compound  space group  method  result
In2NpCl4F2  C2/m  r2SCAN+rVV10  Np local moment 2.54 μ_B
La6NiCl11  C2/m  r2SCAN+rVV10  Ni local moment 0.16 μ_B
Sr2Mn2Ni15  R-3m  r2SCAN meta-GGA  Sr local moment -0.04 μ_B; Mn local moment 3.73 μ_B
PbIn2CrF8  P-1  r2SCAN+U  Cr local moment 3.03 μ_B